First-principles data

monoclinic HfCa3Si2O9 (P2_1/c, No. 14) by DFT (r2SCAN) -> modulus of elasticity in shear 60 GPa, E 152 GPa
GeAs2Te5 (Pnma) by r²SCAN+rVV10 -> modulus of elasticity in shear 6 GPa, E 15 GPa
Li4UO5 (I4/m) by DFT (r2SCAN) -> modulus of elasticity in shear 55 GPa, E 137 GPa
Heusler Cu2ZrAl (Fm-3m) by DFT (r2SCAN) -> modulus of elasticity in shear 55 GPa, E 147 GPa
CaO (P63/mmc) by DFT (r2SCAN) -> modulus of elasticity in shear 74 GPa, E 182 GPa; vs experiment: CaO (Fm-3m): shear modulus = 74 GPa (single crystal, 273 K), Young's modulus = 200 GPa (ceramic)
monoclinic IrCo3Si2P2 (P2_1, No. 4) by DFT (r2SCAN) -> modulus of elasticity in shear 124 GPa, E 312 GPa
tetragonal ZrCu4Te4 (I-42m, No. 121) by r²SCAN+rVV10 -> modulus of elasticity in shear 29 GPa, E 76 GPa
cubic SnGe (F-43m, No. 216) by r²SCAN+rVV10 -> modulus of elasticity in shear 36 GPa, E 90 GPa
graphane (CH) (P-3m1, No. 164) by r²SCAN+rVV10 -> modulus of elasticity in shear 71 GPa, E 165 GPa
tetragonal Ti11Si5 (I422, No. 97) by DFT (r2SCAN) -> modulus of elasticity in shear 93 GPa, E 231 GPa
rhombohedral WTi4Sc3N8 (R-3m, No. 166) by DFT (r2SCAN) -> modulus of elasticity in shear 183 GPa, E 448 GPa
hexagonal Sn3Hf5 (P6_3/mcm, No. 193) by DFT (r2SCAN) -> modulus of elasticity in shear 53.4 GPa, E 140 GPa
rhombohedral Zr32O9N27 (R-3m, No. 166) by DFT (r2SCAN) -> modulus of elasticity in shear 101 GPa, E 242 GPa
triclinic RhY14Na2O14I14Br5 (P-1, No. 2) by DFT (r2SCAN) -> modulus of elasticity in shear 18 GPa, E 45 GPa
tetragonal Ni2KSi2F (I4/mmm, No. 139) by DFT (r2SCAN) -> modulus of elasticity in shear 26 GPa, E 70 GPa
rhombohedral W9C4 (R32, No. 155) by DFT (r2SCAN) -> modulus of elasticity in shear 177 GPa, E 454 GPa